First-principles data

DFT (PBEsol) predicts that Mg_{Na} in NaBiTe2 (R3m) (12.5% Mg) has a calculated largest spacing between adjacent energy levels near the Fermi level of 0.797 eV and a calculated HOMO-LUMO gap of 0.000 eV. DFT (PBEsol) predicts that SnGe2Si9 (Cm) has an atomic volume of 21.5 Å³ per atom. DFT (PBE) gives Sr5Ca3 (I4/mmm) an electronic density of states near the Fermi level (within about 0.4 eV) of 1.256 states/eV per atom, a shear modulus (VRH average) of 6.47 GPa, a Young's modulus (Voigt–Reuss–Hill average) of 16.71 GPa, a mixing energy relative to Sr and Ca in the Fm-3m structure of 18.03 meV/atom, a ν (Hill average) of 0.291 and a speed of sound (longitudinal, polycrystalline) of 3.075 km s⁻¹. PET-MAD-S 1.6 (machine-learned potential) predicts that a neutral W-on-Se antisite (site 3 of 3) in WMoSe3Te (P3m1) (24-atom cell, from the pure elements) (remark: doubtful: it includes the strain energy of another functional's geometry) has an E_form of 5.41 eV. DFT (PBEsol) predicts that the (111) surface of vacancy-ordered double perovskite Rb2TiCl6 (Fm-3m) (17.1 Å film) has a mean nearest-neighbor separation of 2.583 Å, a distance between the top and bottom atomic planes of the slab of 14.21 Å and a shortest interatomic contact of 2.325 Å. DFT (PBE) gives Hf2TiVO8 (P2/m) a maximum local spin moment of 0.806 Bohr magnetons. DFT (PBE) predicts that In_{Si} (next to 1 Co, 3 Si and 3 V) in VCo2Si6 (P-3m1) (1 in 24) has a lattice parameter a of 3.669 Å, a c of 10.76 Å, a mean dopant–neighbour distance over the 7 closest atoms of 2.684 Å and a ΔV/V (per-atom volumes) of 1.906 %. DFT-LDA gives P substituting for C (next to 1 Hf and 3 Si) in HfSiC2 (R3m) (1 in 14) a ΔE_sub of -0.92 eV. SCAN predicts that Ba4ZrTiSn2O12 (I4/mmm) (remark: doubtful) has an orientationally averaged effective hole mass (harmonic average) of 1.460 m0. DFT (PBE) gives thortveitite-type Cd2V2O7 a bulk modulus B_0 of 82 GPa. DFT-LDA predicts that a (100) slab of SnSi2Ge3 (I-4m2) (6.1 Å film, hydrogen-capped) has an E_vac − E_VBM of 4.38 eV. DFT (PBEsol) gives the (11-20) surface of InGaAlAs3 (P3m1) (4.2 Å film) an electron affinity χ of 3.53 eV. DFT (PBE) gives a (10-10) slab of MoN (P6_3/mmc) (7.4 Å film) a specific surface energy of 2.01 J m⁻². MACE-MPA-0+D3(BJ) (machine-learned potential) gives Ga substituting for Ge in GeSiO4 (I41md) (1 in 6) a ΔE_sub of 0.62 eV. DFT (PBEsol) gives KRbWCl6 (F-43m) an electronic density of states near the Fermi level (within about 0.4 eV) of 0.796 states/eV per atom. GFN1-xTB (tight binding) gives Ge7SnSi2 (Imm2) a bulk modulus B_0 of 72 GPa.